Calculated properties

We ran r2SCAN+rVV10 on GaIn3Se3S (space group No. 156) (under 4 GPa pressure) and found that its lowest optical phonon at the zone centre (negative if imaginary) is 32.17 cm⁻¹. Measurements on ZrSiO4 (phase not stated) find an electronic permittivity of 3.8 (from refractive index squared). We ran DFT-PBE on zirconium silicate (space group No. 65) and found that its lowest optical phonon at the zone centre (negative if imaginary) is 144.3 cm⁻¹ and its mean electronic relative permittivity is 4.571. We ran PET-OMat-S+D3(BJ) (machine-learned potential) on t-hafnium oxide (under 6 GPa pressure) and found that its lowest optical phonon at the zone centre (negative if imaginary) is 111.5 cm⁻¹. We ran PET-OMat-S (machine-learned potential) on Pd4GeSi3 (space group Pm) and found that its lowest optical phonon at the zone centre (negative if imaginary) is 81.86 cm⁻¹.